Simulation summary

Crystal  Space group  System  Theory  δIS (Ir, rel. to Ir metal) [mm/s]
Sn2Ir  Cmce  193Ir Mössbauer spectrum  r2SCAN  -0.52